First-principles data

Formula; Space group; System; Theory; Remark; Result
Si; No. 227; ordered alloy with Se substituting for 1 of 16 Si atoms, cell formula Si15Se, SG R3m, charge 0, shear plane (111), shear direction [11-2], other σij = 0; DFT-r2SCAN; "the structure may change to another form before the highest stress; the cell distorts with no load, and only one orientation of that was followed; a metastable form, as the cell has a lower one with no load"; "E_strain at shear strain γ = 33.2% 182.1 meV/atom; E_strain at shear strain γ = 36.8% 215.2 meV/atom; E_strain at shear strain γ = 37.6% 222.6 meV/atom; E_strain at shear strain γ = 38.5% 229.9 meV/atom; E_strain at shear strain γ = 39.4% 237.5 meV/atom; E_strain at shear strain γ = 40.2% 244.9 meV/atom"
1T-HfS2; P-3m1; interstitial Ti; DFT-HSE06; "a lower state may be missing; a less sure level; this method missed its lab check on levels"; "zero-phonon line for hole capture in charge state +2 0.94 eV; E_rel (h⁺ capture at q = +2) 0.46 eV; average phonon energy for hole capture in charge state +2 33 meV; Huang–Rhys factor (lower bound) for hole capture in the +2 charge state 14.1; classical barrier for nonradiative hole capture in charge state +2 0.13 eV; emission maximum assuming radiative hole capture by a center of charge +2 0.48 eV"
SiHCl2 adsorbed on Si-terminated PtSi(011) (axes b < a < c) precovered with 17.7 Pt per nm²; -; simulation cell of 1.58 nm² in the surface plane; rev-vdW-DF2; "this method missed its lab check on clean surfaces; an adsorbed state may be short-lived"; "energy of formation from HCl(g), SiH4(g) and H2(g) -3.12 eV; ΔΔE_ads vs. clean surface (positive = weaker binding) -0.50 eV"
BN; F-43m; Co on B's site, charge 0, spin 1, about Cs symmetry, nucleus: B with 4 N at 1.55 to 1.58 Å, 2.59 Å from the atom with the most spin, mean of 2 alike; DFT-HSE06; -; "e²qQ/h for ¹¹B -0.20 MHz; integrated spin magnetization in the atom's Voronoi volume 0.004 electrons; l = 0 projected spin population in the atom's PAW sphere 0.001 electrons; integrated p spin density inside the atomic PAW sphere 0.001 electrons"
zinc-blende InP; F-43m; N on P's site next to Si on In's site, charge +1, C3v symmetry, local vibrational mode: the 5th highest of 6, in a phonon gap; DFT-r2SCAN; its lab check passed, but had no case like this; "ω_harm 216 cm⁻¹; ω_harm (defect ²⁸Si → ³⁰Si) 214 cm⁻¹; harmonic wavenumber after ¹⁴N → ¹⁵N isotopic substitution at the defect N atom 215 cm⁻¹"
the aqueous cleavage of the Ge-O bond of Ge(OH)3-OSiH3 (a cluster model of SiGe's oxide) by water; -; 6 further explicit waters, in pure water, associative path; PBE0-D3(BJ)/SMD//B3LYP-D4; "this method missed its lab check; in ωB97M-V/SMD it lies below a neighboring minimum, so is no barrier from that side"; "Gibbs energy of activation Δ‡G for TS1 measured from the isolated reactants (formation of the Ge-O bond, 25 °C) 25.4 kJ mol⁻¹; Gibbs free energy change from the isolated reactants to the second transition state (hydrogen transfer) at 25 °C 25.8 kJ mol⁻¹"
step Ir(acac)3* → Ir(CH3C(O)CC(CH3)O)(acac)2* + H* on the (111) face of iridium precovered by 11.2 Al atoms per nm²; -; 1.61 nm² cell, acac: acetylacetonate; harmonic transition-state theory on rev-vdW-DF2; "this method missed its lab check on clean surfaces' barriers; the surface itself rearranges; the layer rearranges into a higher form than its reference, and a lower one may exist; the search may have missed a lower arrangement of the layer; may be too fast, as any rise to the separated fragments isn't counted"; "log10(kf/s⁻¹) at 200 °C 0.9; log10(kf/s⁻¹) at 300 °C 3.0; log10(kf/s⁻¹) at 400 °C 4.6; common logarithm of the reaction probability per molecule striking the surface from the gas at 300 °C 0.0"
AlN (aluminum nitride); -; Be_Al-H_i pair, most stable geometry for each charge state; DFT-HSE06; "the pair may not be bound; not checked against measurements"; "Ω_rel for q = -2 with EF at the valence-band maximum 0.7 Å³; relaxation volume for q = -2, EF at the CBM -13.3 Å³; biaxial strain coefficient of the formation energy ((001) plane, tensile strain positive) in charge state -2, Fermi energy at the valence-band maximum -174 meV/%; strain sensitivity of the defect formation energy under [100] uniaxial tensile stress, signed minimum over orientations (q = -2, Fermi level at VBM) -64 meV/%; maximum strain derivative of the defect formation energy over orientations, uniaxial tension along [100], charge state -2, Fermi level at the VBM -60 meV/%"
otherwise H-terminated diamond (110) surface; -; reaction H(g) + SiH3* → SiH2* + H2(g) (abstraction by a radical) at a surface C atom, neighbouring C site occupied by H, cell area 1.07 nm²; rev-vdW-DF2//r²SCAN+rVV10; "r2SCAN+rVV10 missed its lab check on barriers; no saddle was found"; overall energy barrier including desorption (largest rise from any state to a later one) 0.06 eV
rutile GeO2; P42/mnm; Si on Ge's site next to a vacancy of Ge, charge -2, spin 1, about C1 symmetry, nucleus: Si with 6 O at 1.76 to 1.81 Å, part of the defect, 5.4 Å from the atom with the most spin; DD-PBE0 on HSE06 geometries; the isotropic part lacks core polarization; "²⁹Si isotropic hf coupling (Axx + Ayy + Azz)/3 12.4 MHz; anisotropic HF interaction constant b for ²⁹Si (defined by A∥ = a + 2b) -0.43 MHz"
gas-phase ion-pair dissociation e⁻ + WF5(NiPr2) → WF4(NiPr2)⁺ + F⁻ + e⁻; -; -; ωB97M-V//ωB97X-D3(BJ); not checked against measurements; thermochemical threshold at 0 K 8.42 eV
TaN(100) (cubic, clean, distorted); -; "surface Ta atom (bonded to 5 N, and to S of the adsorbate; 0.5 Å below the adsorbate-free surface's top heavy atom) beside reacted SOCl2 (split into OS (on Ta) and 2 × Cl (on Ta)), adsorbate coverage of 0.65 per nm²"; RPBE ΔSCF on r²SCAN+rVV10 geometries; "its lab check passed, but had no case like this; the thin slab distorts; the surface is metastable, as it has a lower form; the slab is probably too thin, so it may be 0.4 eV off; its calibration, in a metal, may not carry over; other products may be lower"; Ta 4f7/2 core-level binding energy relative to EF (calibrated against one experimental peak) 23.57 eV
amorphous InZnO_x (In/Zn = 5/1); -; O atom (bonded to 2 In and 2 Zn at 2.01 to 2.11 Å), melt-quench model no. 6, without defects; HSE06 on r²SCAN geometries; "such values missed their lab check; a learned potential made the glass"; ¹⁷O quadrupolar coupling constant C_Q -3.12 MHz
GaSb (F-43m) with Se on 3.12% of the Sb sites (5.5×10²⁰ cm⁻³); -; periodic array of neutral dopants, at the undoped r2SCAN+rVV10 lattice, no spin-orbit coupling; LAK on r²SCAN geometries; "not checked against measurements; the mass is rough, as the band is strongly mixed"; zone-folding-corrected Fermi velocity ratio vF(doped)/vF(undoped band) 0.88
B4C; No. 8; Pd_i; DFT-HSE06; "a lower state may be missing; less sure for a partly filled d or f shell; a charge may not be stable; the host's gap may be too narrow; this method missed its lab check"; "charge-state transition level (+/2+) referenced to the VBM 0.16 eV; charge-state transition level (+/2+) under the CBM 3.65 eV"
isolated Re adatom on Cu(110); -; -; transition-state theory on RPBE with r²SCAN+rVV10's prefactor; "the same calculation in r2SCAN+rVV10 missed its lab check on barriers; the adatom is metastable, as it's lower once it enters or rearranges the surface; functionals disagree on its spin; the prefactor is assumed, and may be tenfold off; only a scale, as the barrier is under 3 kT"; "adatom-surface atom exchange rate per path at 25 °C 1.8e+11 s⁻¹; adatom-surface atom exchange rate per path at 100 °C 3.2e+11 s⁻¹; adatom-surface atom exchange rate per path at 250 °C 6.3e+11 s⁻¹; adatom-surface atom exchange rate per path at 400 °C 9.2e+11 s⁻¹"
amorphous GeS2; -; one N2 molecule, at one cell's lowest site, centred 3.32 Å from the nearest atom of the undisturbed glass, closest contact N to S 3.13 Å; r²SCAN on r²SCAN+rVV10 geometries; "not checked against measurements; a learned potential made the glass"; solution energy (relative to the free gas, negative if bound) 0.01 eV
the aqueous cleavage of the Si-H bond of Si(SiH3)3-H (a cluster model of silicon) by HF2⁻; -; 4 further explicit waters, etchant at 1 mol/L, associative path; ωB97M-V/SMD//B3LYP-D4; this method missed its lab check; "in vacuo electronic energy contribution to the free energy of activation at 25 °C 40.9 kJ mol⁻¹; continuum solvation contribution to ΔG‡ at 25 °C 20.7 kJ mol⁻¹; ΔZPVE term in ΔG‡ (25 °C) -10.9 kJ mol⁻¹; thermal enthalpy contribution to the Gibbs free energy of activation at 25 °C 10.6 kJ mol⁻¹; -TΔS term in the Gibbs free energy barrier at 25 °C 26.5 kJ mol⁻¹"
amorphous In-Ga oxide (In:Ga = 1:1); -; O atom (neighbours Ga at 1.83 Å (which has 4 O), Ga at 1.90 Å (4 O), In at 2.13 Å (6 O)), defect-free, quenched sample 6, 1 eV broadening, energy scale calibrated to ZnO's measured peak; r²SCAN with half a core hole; "such values missed their lab check; a learned potential made the glass"; "leading-edge position of the O K-edge XAS at σ_abs = 0.25 Mb 532.02 eV; absorption-weighted mean photon energy ⟨E⟩ at the O K edge from 528 to 548 eV 539.13 eV; 1st peak energy in O K-XANES (of 2 peaks) 538.7 eV; position of the 2nd of 2 oxygen K-edge absorption peaks 543.3 eV"
low-cristobalite SiO2(101) with surface fluorine at an areal density of 4.9 nm⁻²; -; "Zr atom (in C6H18N3Zr; bonded to 3 N, and to F and O of the surface) of reacted Zr(NMe2)4 (split into C6H18FN3Zr (with F from the slab, on O and Si) and C2H6N (on Si)), adsorbate coverage of 0.61 per nm²"; HSE06 ΔSCF on r²SCAN+rVV10 geometries; "not checked against measurements; other products may be lower; less sure for a transition metal in a compound"; core-level Zr 3d5/2 binding-energy shift relative to Zr bonded to 4 N in gaseous Zr(NMe2)4 2.33 eV
CoSi; P213; free-standing 0.78 nm diameter [100] nanowire, 20 atoms per repeat, as Co10Si10, 300 K, current along the wire; DFT-r2SCAN; "not checked against measurements; magnetic here, unlike the bulk, perhaps spuriously; functionals differ widely on its moments; another spin state competes; another spin state is nearly tied, and may conduct very differently; very sensitive to the Fermi level"; "ballistic conductance at E − EF = -0.2 eV 1.78 G₀; ballistic conductance at E − EF = -0.1 eV 1.25 G₀; ballistic conductance at E − EF = +0.1 eV 2.04 G₀; ballistic conductance at E − EF = +0.2 eV 1.12 G₀"
amorphous indium gallium zinc oxide with an atomic ratio of In:Ga:Zn = 2:1:3; -; "In atom (neighbours O at 2.05, 2.11, 2.13, 2.18 and 2.23 Å; nearest metal Zn at 3.22 Å; 2.33 Å from the defect) at an O vacancy (charge +2; the missing O was bonded to 3 In and 1 Ga; nearest metals In at 2.2 Å, In at 2.3 Å, In at 2.5 Å, Ga at 2.6 Å and Ga at 3.1 Å)"; HSE06 ΔSCF on r²SCAN geometries; "not checked against measurements; a learned potential made the glass; without the cell's charged background, about 0.2 eV higher per unit of positive charge"; In 3d core-level binding energy shift relative to the In average in the defect-free film 0.12 eV
the reaction COH* → OH* + C* on Al/Co-terminated CoAl(110); -; -; RPBE//rev-vdW-DF2; not checked against measurements; ΔrE for separately adsorbed species 0.08 eV
transition state 1 for breaking the Y–O bond of the Y2O3 model cluster YF2(H2O)–OY(OH)2(H2O) by H2O2 in aqueous solution, with the O–O bond of H2O2 staying intact; -; "3 further explicit waters, etchant at 1 mol/L, a path on which the metal first binds the new group; at this point: Y-O forms"; ωB97M-V/SMD//B3LYP-D4; -; "Wiberg bond index of the Y–O bond to the leaving group 0.46; IAO partial charge of the central Y 1.53 e; IAO partial charge of the leaving oxygen atom -0.84 e; Wiberg bond order (WBO) of the forming yttrium–oxygen bond 0.10"
Zr2Al2O7 with an amorphous structure; -; reaction Zr-O + H2 → Zr-H + H-O of one molecule with one Zr-O bond, site: one bond selected for low TS energy, length: 2.12 Å, attacked Zr neighbours: 6 O, leaving O neighbours: 2 Al + 1 Zr, angles to the bond at O: 108°, 130°; transition-state theory on r²SCAN+rVV10; "not checked against measurements; a learned potential made the glass; rough, as the saddle's unstable mode wasn't resolved; the attacked bond doesn't fully break; no tunnelling or back reaction"; "log₁₀ A (pre-exponential factor A in s⁻¹, with zero-point correction, 25 °C) 14.0; log₁₀ A (pre-exponential factor A in s⁻¹, with zero-point correction, 400 °C) 13.2; log₁₀ A (pre-exponential factor A in s⁻¹, with zero-point correction, 900 °C) 13.0"
HfZrO4; Pc; W on Hf's site next to a vacancy of O, polar orthorhombic phase, Hf and Zr in alternate (001) planes, charge -2, on the O site with 2 Zr at 2.04 to 2.16 Å and 1 Hf at 2.13 Å; DFT-r2SCAN; such values missed their lab check; "O 1s binding energy shift relative to defect-free bulk in the initial-state approximation (single atom 2.2 Å from the defect centre) 0.04 eV; oxygen 1s initial-state core-level shift (CLS) in binding energy with respect to the pristine crystal, for the one atom with the lower value among 2 inequivalent types 2.3 Å from the center of the defect 0.03 eV; O 1s BE(defective) − BE(pristine), initial state only, single atom, higher-valued of 2 kinds of site at 2.3 Å from the defect centre 0.29 eV; O 1s binding energy shift relative to defect-free bulk in the initial-state approximation (single atom 2.4 Å from the defect centre) -0.08 eV; O 1s binding energy shift relative to defect-free bulk in the initial-state approximation (single atom 2.5 Å from the defect centre) -0.18 eV; O 1s binding energy shift relative to defect-free bulk in the initial-state approximation (single atom 3.1 Å from the defect centre) -0.18 eV"
Ru; No. 194; Si adatom on the (0001) surface, (01-19) vicinal, no reconstruction, step B (close-packed, triangular microfacet), alternating A/B steps, average terrace width 10.5 Å, Si* in a mid-terrace hcp hollow, CN = 3 (terrace Ru), 1 Si/8.1 Å of step; DFT-PBEsol; -; "vertical distance above the unrelaxed terrace plane 1.65 angstrom; d_min(Si-Ru) 2.35 angstrom"
TiSi2; Cmcm; Mn on Ti's site; PBEsol on r²SCAN geometries; not checked against measurements; solution energy of Mn relative to bulk Mn and bulk Ti 2.09 eV
ferroelectric orthorhombic HfO2; -; Sc_Hf-Zr_Hf pair, charge 0, spin 1/2, about C1 symmetry, nucleus: O with 1 Zr at 2.02 Å, 1 Hf at 2.10 Å and 1 Sc at 2.16 Å, 2.69 Å from the atom with the most spin; DFT-HSE06; the electron may be partly the host's own; "isotropic part of the ¹⁷O hyperfine tensor -5.06 MHz; axial component of the ¹⁷O hyperfine tensor, (A∥ − A_iso)/2 -6.12 MHz; eQV_zz/h at the ¹⁷O nucleus -0.93 MHz; quadrupole asymmetry parameter 0.87; integrated spin magnetization in the atom's Voronoi volume 0.033 electrons; l = 0 projected spin population in the atom's PAW sphere 0.001 electrons"
Al7BN8; Cm; Ni on Al's site, an ordered alloy, on the 4b site with 4 N neighbours at a mean 1.90 Å, with the pure elements as reservoirs; DFT-HSE06; "a hybrid suits this metal reservoir poorly; not checked against measurements"; "formation energy (charge -2, Fermi level at VBM) 10.20 eV; formation energy (charge -3, Fermi level at VBM) 15.24 eV"
Hf on Si's site near the interface of monoclinic HfO2(001) on amorphous SiO2; -; 1.6 Å into the amorphous SiO2 from interface 2, at a site bonded to 4 O; DFT-HSE06; "one site in one model; includes a wider rearrangement of the stack; this method missed its lab check; includes rebonding"; "optical level for charge -1 to 0, above the valence-band maximum of monoclinic HfO2 4.19 eV; structural relaxation energy after vertical charging, q = -1 to q = 0 1.47 eV; mass-weighted atomic displacement on charge capture or emission, ΔQ (0/-1) 13.9 amu^½ Å"
Al3Ir intermetallic; No. 194; substrate-free layer, 0.39 nm thick, parallel to the (0001) plane, 3-atomic-layer slab, Al-terminated on both sides, unrelaxed spacing of 1.32 Å to the subsurface Al/Ir layer, T = 300 K, transport along [11-20]; DFT-r2SCAN; "not checked against measurements; magnetic here, unlike the bulk, perhaps spuriously; another spin state competes"; "ballistic conductance per unit width for a Fermi level shift of -0.2 eV 2.33 G₀/nm; ballistic conductance per unit width for a Fermi level shift of -0.1 eV 2.89 G₀/nm; ballistic conductance per unit width for a Fermi level shift of +0.1 eV 2.63 G₀/nm; ballistic conductance per unit width for a Fermi level shift of +0.2 eV 2.53 G₀/nm"